Computed values

[SevenNet-0+D3(BJ) (machine-learned potential)] LiYOSe in R3m, no. 160 (remark: doubtful: it relaxed to a cell whose proportions differ from the given one's by over 8%): volume = 16.5 Å³/atom
[r²SCAN] Sn3GeSi2 in P-1: mean distance from Sn to its 4 nearest neighbours = 2.707 Å
[PET-OMAD-S+D3(BJ) (machine-learned potential)] Ga2S2Te in I41md, no. 109: volume = 23.5 Å³/atom
[HSE] Ga2AlAsSb2 in I-4m2, no. 119 (remark: without LO-TO splitting): highest zone-center phonon frequency = 268 cm-1
[GGA-PBEsol] Zr2ScAl9 in P-3m1, no. 164: longitudinal speed of sound in a polycrystal = 7.117 km/s, transverse speed of sound in a polycrystal = 4.226 km/s, elastic Debye temperature = 543.0 K
[GGA-PBEsol] CsGaAsH in P3m1, no. 156: formation energy = -0.38 eV/atom
[PET-OMat-S (machine-learned potential)] dicalcium silicide (Ca2Si) in Fm-3m, no. 225 (remark: without LO-TO splitting): highest zone-center phonon frequency = 212 cm-1
[PET-OMat-S (machine-learned potential)] Rh2CoAl3 in P4/mmm: lowest optical phonon at the zone centre (negative if imaginary) = 118.2 cm⁻¹
[r2SCAN+rVV10] MgMnNi4Au2N2 in I4/mmm, no. 139, (100)-plane biaxial strain: -3%, cell clamped out of plane (remark: not the ground state): density of states within about 0.2 eV of the Fermi level = 0.406 states/eV per atom, spin polarisation near the Fermi level = -3.79 %, largest spin moment on one atom = 3.063 μB, energy relative to the unstrained cell = 30.19 meV/atom, mean in-plane stress, positive in tension = -15.08 GPa
[r2SCAN+D3(BJ)+SOC] VWGe2Si2 in C2/m, no. 12, same cell size and shape as TaWGe2Si2: density of states within about 0.2 eV of the Fermi level = 0.350 states/eV per atom
[LDA] TiAlCo2 in P4/mmm, no. 123 (remark: doubtful: it includes the strain energy of another functional's geometry): energy of mixing from TiCo and AlCo in the Pm-3m structure = -60.71 meV/atom
[r²SCAN] GdTi2Mn3 in P4/mmm, no. 123 (remark: not the ground state; doubtful): lowest optical phonon at the zone centre (negative if imaginary) = 55.35 cm⁻¹